Formula, Space group, Case, Method, Remark, Result
lithium dysprosium tetraphosphate (LiDyP4O12), "C2/c, #15", "(001) surface plane, O-terminated, with 2 O beneath, from the bulk band edges", r2SCAN, 4f levels left out, electron affinity 1.3 eV
Al2Mo3O12, Pbcn, "Cl on O's site, site 8d at 0.17 0.14 0.19, in the growth that favours it most", r²SCAN with HSE06 band edges, -, formation energy with Fermi level in mid gap 1.18 eV
Ga5Pd(110), "I4/mcm, #140", "terminated by a half layer of Ga, with Ga beneath", r2SCAN, -, surface energy 0.8 J/m²
MnPd4(101), "I4/m, #87", "terminated by a half layer of Mn, with Pd beneath", r2SCAN, -, tensile surface stress averaged over directions 1.4 N/m
Mg3Al2Si3O12, Ia-3d, Mn on Mg's site, r²SCAN with HSE06 band edges, "Its formation energy is below zero at every Fermi level, so either the crystal takes up this defect in bulk, or a competing phase that would limit it isn't listed", emission width at 300 K (electron capture at charge +1) 0.85 eV
Co3F6O6Sb4(10-11), "R3, #146", "terminated by F (out of OF), with F beneath, from the bulk band edges", HSE06, -, ionization potential 7.2 eV
LaNiBN, P4/nmm, dilute Zr solute, r2SCAN, it replaces La, heat of solution at saturation 1.76 eV; change of volume -10.5 Å³ per solute atom
Ba6FO5(001), "C2/m, #12", "terminated by a half layer of Ba, with 3 O beneath and, on the other side, terminated by a half layer of Ba, with O2F beneath", r2SCAN, -, mean surface energy 0.61 J/m²; mean tensile surface stress averaged over directions -0.1 N/m
AgInS2, Pna21, interstitial S, DD-RSH-CAM, -, transition level above valence band (+1/0) 0.60 eV; transition level below conduction band (+1/0) 1.52 eV
tribarium silicate (Ba3SiO5), "I4/mcm, #140", "substitutional N impurity at the O site, Wyckoff 16l, x/a = 0.13, y/b = 0.63, z/c = 0.34", HSE06, -, transition level above valence band (0/-1) 1.46 eV; transition level below conduction band (0/-1) 3.55 eV
MnSbSn(001), "Fmmm, #69", "terminated by a half layer of Sn, with Sb beneath", r2SCAN, -, tensile surface stress averaged over directions 1.1 N/m
F2KNO, "Pnma, #62", "neutral vacancy on the N sublattice, nitrogen-rich environment", r2SCAN, -, formation energy 3.1 eV